Calculated properties

With r2SCAN, harmonic, we obtain for SiP₂O₇ [No. 176] a lowest optical phonon at Γ (negative if imaginary) by r2SCAN of 96 cm⁻¹, a highest phonon at Γ without the LO shift by r2SCAN of 1291 cm⁻¹, a lowest phonon among the waves that double the cell (negative if imaginary) by r2SCAN of 47 cm⁻¹, a most imaginary phonon (negative, or 0 if there is none) by r2SCAN of -37 cm⁻¹ and a top of the phonon spectrum by r2SCAN of 1296 cm⁻¹. In the lab, SiP2O7 (cubic, Pa-3) shows a highest zone-centre phonon of 1234 cm⁻¹ (polycrystal, Ag mode, Raman spectroscopy).